* Si(100)-(2×1) with NH2-Si-Si-H dimers, all oriented the same way along the row, reaction N-H* + InMe3 → N-InMe2* + CH4 (first ligand exchange), 1.18 nm² cell: HSE06-D3(BJ)//r2SCAN+rVV10 (remark: r2SCAN+rVV10 missed its lab check on barriers) activation energy with respect to the adsorbed reactant 1.09 eV, apparent barrier referenced to separated reactants 0.07 eV, Ea,rev (from adsorbed products) 1.73 eV
* amorphous SiO2 with 4.1 OH per 100 Å² of surface, reaction O-H* + HfCp(NMe2)3 → O-Hf(NMe2)3* + CpH (HfCp(NMe2)3 = (cyclopentadienyl)tris(dimethylamido)hafnium), 1.45 nm² cell: r2SCAN+rVV10 (remark: this method missed its lab check on barriers; a lower path may exist; one patch of a glass that a learned potential made; the slab has a lower form) energy barrier with respect to the adsorbed state 1.40 eV, transition-state energy referenced to the reactants at infinite separation 0.10 eV